DFT results

- (11-20)-oriented AlAgCo<sub>2</sub> surface in P-6m2, hexagonal, 4.0 Å thick layer: HISS (remark: doubtful) spin polarization P close to the Fermi level 38.79 %
- ZrTa5Ru6 in P2/m, (001) surface, 13.6 Å film: r²SCAN DOS within ~0.2 eV of E<sub>F</sub> 0.634 states/eV per atom
- VMo2CrN4 in P-6m2, Nb substituting for Mo, 1 in 8: r²SCAN unit-cell edge length a 2.772 Å, c-axis lattice parameter 10.98 Å, mean distance between the dopant and its 6 nearest neighbours 2.198 Å, relative variation of the volume per atom 0.582 %
- (1 0 0)-oriented Zn<sub>2</sub>AgHf<sub>2</sub> surface in P4/mbm, tetragonal, 10.0 Å thick layer: HSE DOS within ~0.2 eV of E<sub>F</sub> 0.518 states/eV per atom
- Hf3Ta4NbC8 in Cm, neutral Ta vacancy (site 4 of 4), 48-atom cell: GGA-PBEsol DOS within ~0.4 eV of E<sub>F</sub> 0.265 states/eV per atom
- CrSrF<sub>4</sub> in I4/mcm, tetragonal, neutral chromium on the strontium site, 24-atom supercell, referenced to the pure elements: LAK (remark: doubtful: it includes the strain energy of another functional's geometry) E<sub>form</sub> 5.43 eV
- CuRb<sub>4</sub>Si<sub>2</sub>O<sub>7</sub> in P-1, triclinic, sulfur dopant on an oxygen site (site 3 of 4), 1 in every 14 substituted: DD-RSH-CAM computed maximum gap around the Fermi energy 6.137 eV, computed energy of the lowest unoccupied state relative to the highest occupied state 6.137 eV, total magnetization of the cell 2 Bohr magnetons, largest atomic spin magnetic moment 0.840 Bohr magnetons
- Ta6TiC7 in R-3m: DFT-LDA DOS within ~0.4 eV of E<sub>F</sub> 0.313 states/eV per atom
- SiO2 in Ibam, Cd substituting for Si (site 2 of 2), 16.7% Cd: PBEsol+SOC total magnetization of the cell 1.999 Bohr magnetons, largest atomic spin magnetic moment 0.493 Bohr magnetons, magnitude of the largest atomic orbital magnetic moment 0.007 Bohr magnetons
- Mn5Si3-type Y<sub>5</sub>Si<sub>3</sub>: DFT-LDA DOS within ~0.4 eV of E<sub>F</sub> 0.685 states/eV per atom
- Ga<sub>2</sub>Co in Cmcm, orthorhombic: PET-OMat-S (machine-learned potential) lowest zone-center optical phonon frequency (negative if imaginary) 69.21 cm^-1
- Sc<sub>2</sub>TeSe in R-3m, rhombohedral, neutral interstitial tellurium, 28-atom supercell, referenced to the pure elements: HSE (remark: doubtful: it includes the strain energy of another functional's geometry) E<sub>form</sub> 3.38 eV
- VMoW<sub>2</sub>Te<sub>8</sub> in Pmm2, orthorhombic, gallium dopant on a tungsten site (site 1 of 2), 1 in every 4 substituted: rVV10 DOS within ~0.4 eV of E<sub>F</sub> 0.344 states/eV per atom, spin polarization P close to the Fermi level 5.37 %, total magnetization of the cell 1.323 Bohr magnetons, largest atomic spin magnetic moment 1.058 Bohr magnetons
- (11-20)-oriented Ni<sub>2</sub>PtCo<sub>3</sub> surface in P3m1, trigonal, 6.4 Å thick layer: r²SCAN average nearest-neighbor distance 2.378 Å, distance between the top and bottom atomic planes of the slab 5.452 Å, minimum nearest-neighbour distance 2.291 Å
- Ni3Au3Te8 in R-3m, Fe substituting for Au (4-fold site), 1 in 6: r²SCAN (remark: doubtful) energy of substitution 0.26 eV
- (1 0 0)-oriented BiTl<sub>5</sub>Se<sub>4</sub> surface in C2/m, monoclinic, 8.4 Å thick layer: GGA-PBEsol IP 4.23 eV
- WHfSi in Pnma, orthorhombic, arsenic dopant on a silicon site, 1 in every 8 substituted: SCAN+rVV10 DOS within ~0.4 eV of E<sub>F</sub> 0.403 states/eV per atom
- (1 0 0)-oriented AlB<sub>2</sub>P<sub>2</sub>As surface in C2, monoclinic, 10.3 Å thick layer: HSE12s+SOC computed smallest valence-to-conduction band gap at the same k-point 1.212 eV
- (1 1 0)-oriented AlBa<sub>2</sub> surface in C2/m, monoclinic, 8.8 Å thick layer: DFT-LDA DOS within ~0.2 eV of E<sub>F</sub> 1.268 states/eV per atom
- (0 1 0)-oriented AgPt surface in Pmmn, orthorhombic, 11.8 Å thick layer: GGA-PBEsol (remark: doubtful: the cells may differ in a second way, such as a distortion that only some of them made, so their differences needn't come from the stated change) DOS within ~0.2 eV of E<sub>F</sub> 0.577 states/eV per atom
- (0 1 0)-oriented GaIn<sub>4</sub>As<sub>4</sub>Sb surface in Cm, monoclinic, 6.5 Å thick layer: MACE-MPA-0+D3(BJ) (machine-learned potential) surface energy per unit area 0.65 J/m2
- (1 0 0)-oriented NiV surface in P4/nmm, tetragonal, 8.8 Å thick layer: WC (remark: doubtful: it includes the strain energy of another functional's geometry) surface energy per unit area 3.17 J/m2
- AuLaSi in P-6m2, hexagonal, potassium dopant on a lanthanum site, 1 in every 8 substituted: vdW-DF-cx DOS within ~0.4 eV of E<sub>F</sub> 0.645 states/eV per atom
- (1 1 0)-oriented Au<sub>2</sub>CuTe<sub>4</sub> surface in C2/m, monoclinic, 7.9 Å thick layer: AM05 surface energy per unit area 0.42 J/m2
- (10-10)-oriented ZnSc<sub>3</sub>N surface in R-3c, rhombohedral, 5.3 Å thick layer: GGA-PBEsol computed VBM–CBM gap 0.00 eV
- Ni<sub>12</sub>Zr<sub>2</sub>Si<sub>7</sub> in P-3, trigonal, arsenic dopant on a silicon site (6-fold site), 1 in every 14 substituted: SevenNet-0 (machine-learned potential) energy of substitution 0.57 eV
- Cu<sub>4</sub>Ag<sub>3</sub> in R-3m, rhombohedral: r²SCAN unit-cell edge length a 2.740 Å, c-axis lattice parameter 45.67 Å, density ρ 9.694 g/cc, average nearest-neighbor distance 2.594 Å, minimum nearest-neighbour distance 2.495 Å
- RbSb in P21/c, S substituting for Sb (8-fold site), 1 in 16: HSE energy of substitution -0.38 eV
- In<sub>5</sub>NAs<sub>4</sub> in I-4, tetragonal, mercury dopant on an indium site (next to 4 As), 1 in every 20 substituted: HSE computed energy of the lowest unoccupied state relative to the highest occupied state 0.000 eV
- BiSeBr (bismuth selenobromide) in P3m1, trigonal, 2D slab, 4L: HLE17 (remark: doubtful) electron affinity χ 5.52 eV
- Ag5Al, (11-20) film, about 9 Å thick ({110} on the underlying cubic axes), with Pd for the outermost Ag: HSE E<sub>vac</sub> − E<sub>F</sub> 4.63 eV
- ZnCuBa<sub>2</sub> in R3m, rhombohedral: MACE-MPA-0 (machine-learned potential) lowest zone-center optical phonon frequency (negative if imaginary) 49.19 cm^-1